Computed values

According to r²SCAN+rVV10, N adsorbed on clean Mo(100), coverage 5.1 nm⁻² (surface area of 0.79 nm² per cell) (remark: r2SCAN+rVV10's magnetism here may be an artefact) has an average Bader charge on added N atoms coordinated to 5 Mo of -1.49 e and a mean N-Mo bond length for added N bonded to 5 Mo of 2.226 Å.